First-principles data

DFT-r2SCAN gives InSc3S6 (C2) a D_calc of 3.36 g/cm^3, a formation energy ΔEcp relative to the most competing phases of 33 meV atom⁻¹ and a cohesive energy per atom of 5.03 eV/atom.
DFT-r2SCAN gives ScGeSi (Cmcm) a D_calc of 4.55 g/cm^3, a formation energy ΔEcp relative to the most competing phases of 52 meV atom⁻¹ and a DOS at EF of 0.34 per eV per atom.
r2SCAN+U predicts that Ba6Y2Fe4O15 (P2/c) has a D_calc of 5.47 g/cm^3 and a formation energy ΔEcp relative to the most competing phases of -10 meV atom⁻¹.
r2SCAN+rVV10 gives Nb2SrO6 (C2/c) a D_calc of 5.35 g/cm^3, a formation energy ΔEcp relative to the most competing phases of 69 meV atom⁻¹ and a cohesive energy per atom of 6.73 eV/atom. In experiments on Nb2SrO6 (monoclinic, P21/c), the density is 5.11 g/cm³ (298 K).
DFT-r2SCAN predicts that Ga4Co2Mn (P4/mmm) has a D_calc of 7.85 g/cm^3, a formation energy ΔEcp relative to the most competing phases of 31 meV atom⁻¹, a cohesive energy per atom of 3.62 eV/atom and a DOS at EF of 0.34 per eV per atom.
DFT-r2SCAN gives TbNd6Te8 (Fm-3m) a D_calc of 6.69 g/cm^3, a formation energy ΔEcp relative to the most competing phases of -1 meV atom⁻¹ and a DOS at EF of 0.47 per eV per atom.
DFT-r2SCAN predicts that Ni12Dy2As7 (P-6) has a D_calc of 9.09 g/cm^3, a formation energy ΔEcp relative to the most competing phases of -7 meV atom⁻¹ and a DOS at EF of 0.51 per eV per atom.
DFT-r2SCAN gives K4TeO4 (P-1) a D_calc of 3.18 g/cm^3, a formation energy ΔEcp relative to the most competing phases of 23 meV atom⁻¹ and a cohesive energy per atom of 3.41 eV/atom.
r2SCAN+rVV10 predicts that IrSbSe4 (C2/m) has a D_calc of 7.28 g/cm^3, a formation energy ΔEcp relative to the most competing phases of -20 meV atom⁻¹ and a cohesive energy per atom of 3.87 eV/atom.
DFT-r2SCAN predicts that Hf2YN3 (P-3m1) has a D_calc of 10.87 g/cm^3, a formation energy ΔEcp relative to the most competing phases of 16 meV atom⁻¹, a cohesive energy per atom of 7.14 eV/atom and a DOS at EF of 0.25 per eV per atom.
DFT-r2SCAN predicts that Al4Ga2O9 (C2/m) has a D_calc of 4.48 g/cm^3, a formation energy ΔEcp relative to the most competing phases of 10 meV atom⁻¹ and a cohesive energy per atom of 5.93 eV/atom.
DFT-r2SCAN gives Nb5Ge (Cmmm) a D_calc of 8.51 g/cm^3, a formation energy ΔEcp relative to the most competing phases of 67 meV atom⁻¹, a cohesive energy per atom of 6.20 eV/atom and a DOS at EF of 0.70 per eV per atom.
r2SCAN+rVV10 gives Sr5P8 (C2/m) a D_calc of 3.42 g/cm^3, a formation energy ΔEcp relative to the most competing phases of 5 meV atom⁻¹ and a cohesive energy per atom of 4.00 eV/atom.
DFT-r2SCAN gives Al2PtHf6 (P-62m) a D_calc of 12.09 g/cm^3, a formation energy ΔEcp relative to the most competing phases of -7 meV atom⁻¹, a cohesive energy per atom of 6.19 eV/atom and a DOS at EF of 0.70 per eV per atom.
r2SCAN+U gives Mn3O4 (I41/amd) a D_calc of 4.80 g/cm^3 and a formation energy ΔEcp relative to the most competing phases of -57 meV atom⁻¹. Experimentally, it has a density of 4.7 g/cm³ (hausmannite).
r2SCAN+rVV10 gives BiLaCaSrO6 (P21) a D_calc of 6.44 g/cm^3, a formation energy ΔEcp relative to the most competing phases of -27 meV atom⁻¹ and a cohesive energy per atom of 5.52 eV/atom.